Within DFT (r2SCAN), a boron interstitial in tetragonal BaNb₇O₉ in P4/mmm, #123 is found to have a single-atom boron binding energy in the host of 0.17 eV, a volume change on inserting one B atom of 8.3 Å3 and a change in total magnetization of the cell upon insertion of one B atom of 0.00 μB.